First-principles data

Al(iPr-amd)(CH3) adsorbed on Cu(111), iPr-amd: N,N'-diisopropylacetamidinate by rev-vdW-DF2 -> shortest Al–Cu bond length between adsorbate and surface 2.60 Å, longest Al-C bond length in the adsorbate 2.37 Å, largest C-C bond length inside the adsorbate 1.53 Å, Al-N bond length of the adsorbed species 1.95 Å, longest C-N bond length in the adsorbate 1.46 Å